First-principles data

compound	symmetry	case	functional	remark	result
A15 Nb3Ge	-	magnesium-on-niobium substitution, x_Mg = 8.33%	PBEsol	-	density of states within about 0.4 eV of the Fermi level 0.829 states/eV per atom
TaNb3AsP3	C2	-	AM05	doubtful: it includes the strain energy of another functional's geometry	energy of formation -0.96 eV/atom